Calculated properties

compound; space group; theory; crystallographic density Dx [g/cm³]; cohesive energy (E_coh) [eV per atom]
BaMg3S4; Pm; r2SCAN meta-GGA; 2.62; 4.05